Q: What does GW (G0W0 from r²SCAN) give for Pb3CdS2Se2 in R3m (-1.5% (11-20) biaxial strain)?
A: The theoretical lowest direct band-gap energy E_dir is 0.982 eV.